Task: estimate the PBEsol result for Zn replacing In in Ba3Pd7In2 (space group C2/m) (substituted fraction x = 1/6).
Answer: density of states within about 0.4 eV of the Fermi level 0.424 states/eV per atom

Task: estimate the r²SCAN result for MoCrAs3P (space group Cm).
Answer: density of states within about 0.4 eV of the Fermi level 0.375 states/eV per atom and energy of mixing from MoCrAs4 and MoCrP4 in the Cm structure -2.135 meV/atom

Q: What does HSE06 give for a neutral missing Ge atom (site 2 of 5) in SnGe7 (space group C2/m) (calculated in a cell of 32 atoms)?
A: The density of states within about 0.4 eV of the Fermi level is 0.140 states/eV per atom.

Q: What does HISS give for Ge replacing Ga in TiNbGaAl (space group Pmmm) (substituted fraction x = 1/8)?
A: The density of states within about 0.4 eV of the Fermi level is 0.381 states/eV per atom.

Q: What does r²SCAN give for a neutral missing Nb atom in C14 Nb2Ni3Si (calculated in a cell of 36 atoms)?
A: The density of states within about 0.4 eV of the Fermi level is 1.050 states/eV per atom.

Task: estimate the r²SCAN result for a neutral Rh vacancy in LaRh2Zn3 (space group P6/mmm) (36-atom cell).
Answer: density of states within about 0.4 eV of the Fermi level 0.501 states/eV per atom

Q: What does PBEsol give for Ca2Cu4Zn3Al (space group P-4m2)?
A: The density of states within about 0.4 eV of the Fermi level is 0.449 states/eV per atom.

Q: What does r²SCAN+SOC give for a neutral H interstitial in Ti4TaC4 (space group I4/m) (36-atom cell)?
A: The density of states within about 0.4 eV of the Fermi level is 0.353 states/eV per atom.

Q: What does HISS give for Sn5Si2Ge7 (space group R3m)?
A: The density of states within about 0.4 eV of the Fermi level is 0.032 states/eV per atom.

Q: What does r²SCAN+D3(BJ) give for P replacing Te in V2Te (space group P4/nmm) (substituted fraction x = 1/8)?
A: The density of states within about 0.4 eV of the Fermi level is 0.776 states/eV per atom.

Task: estimate the PBEsol result for a neutral missing Pt atom in Rb2PdPtO4 (space group Pm) (calculated in a cell of 32 atoms) (remark: doubtful: it relaxed to a cell whose proportions differ from the given one's by over 8%).
Answer: density of states within about 0.4 eV of the Fermi level 0.763 states/eV per atom

Task: estimate the r²SCAN result for Na replacing Pd in L12 FePd3 (substituted fraction x = 1/24).
Answer: density of states within about 0.4 eV of the Fermi level 0.720 states/eV per atom, spin polarisation near the Fermi level -47.75 %, net spin moment of the cell 34.42 μB and largest spin moment on one atom 3.481 μB

Q: What does HSE06 give for FeNi4Al3 (space group Cmmm) (remark: not the ground state)?
A: The density of states within about 0.4 eV of the Fermi level is 0.279 states/eV per atom, the spin polarisation near the Fermi level is -9.67 % and the largest spin moment on one atom is 3.344 μB.

Task: estimate the PBEsol result for BeZnSi2P4 (space group Ama2).
Answer: density of states within about 0.4 eV of the Fermi level 0.080 states/eV per atom

Task: estimate the r²SCAN result for a neutral Mn interstitial in MnAu7 (space group I4/mmm) (32-atom cell).
Answer: density of states within about 0.4 eV of the Fermi level 0.316 states/eV per atom, spin polarisation near the Fermi level -2.53 %, net spin moment of the cell 4.17 μB and largest spin moment on one atom 4.208 μB

Task: estimate the HISS+SOC result for a neutral C vacancy in Nb2V2CN3 (space group P3m1) (32-atom cell).
Answer: density of states within about 0.4 eV of the Fermi level 0.266 states/eV per atom

Task: estimate the HSE06 result for Na replacing Sr in SrCa2Cu2 (space group P4/mbm) (substituted fraction x = 1/6).
Answer: density of states within about 0.4 eV of the Fermi level 0.567 states/eV per atom

Task: estimate the r²SCAN+D3(BJ)+SOC result for NbSn2PtS8 (space group P2/m).
Answer: density of states within about 0.4 eV of the Fermi level 0.276 states/eV per atom

Q: What does r²SCAN give for a neutral missing Au atom (site 1 of 4) in AuInSn (space group Cm) (calculated in a cell of 36 atoms)?
A: The density of states within about 0.4 eV of the Fermi level is 0.378 states/eV per atom.

Task: estimate the r²SCAN+SOC result for a neutral Ti-on-Ru antisite (site 1 of 2) in Ti8Ru3Pd (space group P4/mmm) (calculated in a cell of 48 atoms).
Answer: density of states within about 0.4 eV of the Fermi level 0.928 states/eV per atom

Q: What does rev-vdW-DF2 give for NbWSe3Te (space group P3m1)?
A: The density of states within about 0.4 eV of the Fermi level is 0.499 states/eV per atom.

Q: What does MN12-SX give for a neutral Hf-on-Bi antisite in Hf6GaBi2 (space group P-62m) (calculated in a cell of 27 atoms)?
A: The density of states within about 0.4 eV of the Fermi level is 0.440 states/eV per atom.

Task: estimate the LDA result for Zn substituting for Si (5-fold site) in ZrNi2Si3 (space group C2/m) (1 in 24).
Answer: density of states within about 0.4 eV of the Fermi level 0.407 states/eV per atom

Q: What does MGGAC give for Y2P2TeSe (space group P-1)?
A: The density of states within about 0.4 eV of the Fermi level is 0.186 states/eV per atom.